| Formula | Space group | Theory | c$_{44}$ [GPa] | Hill-averaged Poisson ratio | Aggregate compressional wave velocity V$_{P}$ [km s⁻¹] | S-wave velocity of the polycrystalline material [km s⁻¹] | Debye temperature from elastic constants [K] |
|---|---|---|---|---|---|---|---|
| Fe$_{5}$Co$_{2}$Ni | R3m, rhombohedral | MEAM (force field) | 65.48 | 0.337 | 5.927 | 2.940 | 435.3 |